{"formula": "LaVO3", "sg": "Pnma", "xc": "r²SCAN+rVV10", "E_form [eV per atom]": -3.4}
{"formula": "PaMoBe4", "sg": "P-6m2", "xc": "rev-vdW-DF2", "E_form [eV per atom]": 0.1}
{"formula": "PbTcO3", "sg": "Imma", "xc": "r2SCAN", "E_form [eV per atom]": -1.5}
{"formula": "TiTa2O6", "sg": "P42/mnm", "xc": "PBE", "E_form [eV per atom]": -2.8}
{"formula": "MgZrAu2Sn2", "sg": "I-42d", "xc": "PBE", "E_form [eV per atom]": -0.5}
{"formula": "NaFeF3", "sg": "P-1", "xc": "r²SCAN+U", "E_form [eV per atom]": -2.7}
{"formula": "Cr3MoO8", "sg": "Cmmm", "xc": "r²SCAN+U", "E_form [eV per atom]": -2.1}
{"formula": "Au4BrCl3", "sg": "Pmm2", "xc": "r²SCAN+D4", "E_form [eV per atom]": -0.3}
{"formula": "Fe2Se3", "sg": "Imm2", "xc": "r2SCAN", "E_form [eV per atom]": -0.3}
{"formula": "Nb2CCl2", "sg": "R-3m", "xc": "r²SCAN+D3", "E_form [eV per atom]": -1.2}
{"formula": "NaGd2F7", "sg": "P21", "xc": "PBE", "E_form [eV per atom]": -3.8}
{"formula": "Sr2NiSi", "sg": "P63/mmc", "xc": "r2SCAN", "E_form [eV per atom]": -0.4}
{"formula": "Cs4Pb9", "sg": "I4mm", "xc": "r2SCAN", "E_form [eV per atom]": -0.3}
{"formula": "NaBiW2O8", "sg": "I-4", "xc": "HSE06", "E_form [eV per atom]": -2.0}
{"formula": "Li2C6(CO3)", "sg": "P321", "xc": "r²SCAN+rVV10", "E_form [eV per atom]": -0.9}
{"formula": "ScAl", "sg": "Cmcm", "xc": "PBE", "E_form [eV per atom]": -0.4}
{"formula": "KV2O3", "sg": "Cm", "xc": "r²SCAN+U", "E_form [eV per atom]": -2.2}
{"formula": "Li6CuFe2O10", "sg": "P-1", "xc": "r²SCAN+U", "E_form [eV per atom]": -1.5}
{"formula": "MoAs2", "sg": "C2/m", "xc": "r2SCAN", "E_form [eV per atom]": -0.3}
{"formula": "ScOBr", "sg": "Pmmn", "xc": "PBE", "E_form [eV per atom]": -2.8}
{"formula": "CdZn3BeS5", "sg": "P1", "xc": "PBE", "E_form [eV per atom]": -0.8}
{"formula": "LiBeOF", "sg": "P-3m1", "xc": "r2SCAN", "E_form [eV per atom]": -3.0}
{"formula": "Tl5InS3", "sg": "P3", "xc": "r²SCAN+rVV10", "E_form [eV per atom]": -0.4}
{"formula": "LiTiCo2", "sg": "Fm-3m", "xc": "r2SCAN", "E_form [eV per atom]": 0.1}